DFT results

[rSCAN] Ta2NbSi6 [C222], ε_biax = -2% in the (001) plane: electronic density of states near the Fermi level (within about 0.2 eV) = 0.340 states/eV per atom
[r²SCAN] ordered Ta0.5Nb0.5C [R-3m]: electronic density of states near the Fermi level (within about 0.2 eV) = 0.326 states/eV per atom, average Fermi velocity = 7.681 10⁵ m/s
[DFT-LDA] MnRh3B2C2 [P-6m2], [0001] axis strained uniaxially by -2.4%: electronic density of states near the Fermi level (within about 0.2 eV) = 0.286 states/eV per atom, strain-induced change in total energy = 1.952 meV atom⁻¹, longitudinal stress in uniaxial tension (+) or compression (−) = -2.528 GPa
[GGA-PBEsol] TiW4 [Fmmm]: electronic density of states near the Fermi level (within about 0.2 eV) = 0.681 states/eV per atom